DFT results

According to r2SCAN+rVV10, NdPdBi(110) (F-43m) grown on ZnSe(110) (F-43m) has an interfacial work of separation of 0.757 J/m², a shortest distance across the interface of 2.66 angstrom and a dipole-induced potential shift at the interface of -0.986 eV.
At the r2SCAN+rVV10 level, YMg(100) (Pm-3m) grown on WC(10-10) (P-6m2) shows an interfacial work of separation of 3.62 J/m², a shortest distance across the interface of 2.24 angstrom and a contact potential difference Φ(YMg) − Φ(WC) of -2.47 eV.
According to r2SCAN+rVV10, Au(100) (Fm-3m) grown on Bi2In4S9(100) (P21/m) (remark: this method failed a lab check: work of separation) has an interfacial work of separation of 0.612 J/m².
According to r2SCAN+rVV10, the Bi(0001)–rutile-type TiO2(101) interface (remark: this method failed a lab check: a work of adhesion's change between two substrates) has an interfacial work of separation of 0.330 J/m², a W_adh (upper limit 2 × metal surface energy) of 0.331 J/m² and a contact angle of 86.2 deg.
According to r2SCAN+rVV10, ScVO4(100) (I41/amd) grown on AgAlTe2(101) (I-42d) has an interfacial work of separation of 0.447 J/m², a shortest distance across the interface of 1.80 angstrom and a dipole-induced potential shift at the interface of -0.252 eV.
According to r2SCAN+rVV10, Al(111) (Fm-3m) grown on RbLaO2(0001) (R-3m) (remark: this method failed a lab check: work of separation) has an interfacial work of separation of 0.288 J/m².
At the r2SCAN+rVV10 level, P-3m1 CaMg2Sb2(0001) on C2/c Al2Ge2O7(100) shows an interfacial work of separation of 1.28 J/m², a shortest distance across the interface of 1.92 angstrom and a dipole-induced potential shift at the interface of -1.80 eV.
At the r2SCAN+rVV10 level, YNiSb(110) (F-43m) grown on Xe(110) (Fm-3m) shows an interfacial work of separation of 0.282 J/m², a shortest distance across the interface of 3.35 angstrom and a dipole-induced potential shift at the interface of 1.00 eV.